## reaction Hf(CH3)2Cp2* → Hf(CH2)(CH3)Cp2* + H* on Si-terminated HfSi(210) (axes b < c < a)
optB88-vdW//rev-vdW-DF2 results
remark: this method puts whole depositions too far uphill
reaction energy at infinite separation of the adsorbed species: -0.26 eV

## a-InZnO (In:Zn = 2:1), In atom (neighbours O at 2.12, 2.13, 2.14 and 2.14 Å; H at 1.87 Å; nearest metal In at 3.13 Å; 1.87 Å from the defect) at interstitial H (charge -1; as H on metal; nearest metals In at 1.9 Å, In at 2.0 Å, Zn at 2.5 Å, Zn at 2.8 Å and In at 3.0 Å)
r2SCAN results
remark: such values missed their lab check, which had only other elements; a learned potential made the glass; usually not the lowest form at this charge
indium-115 quadrupolar coupling C_Q: 165 MHz
quadrupolar asymmetry parameter η_Q: 0.83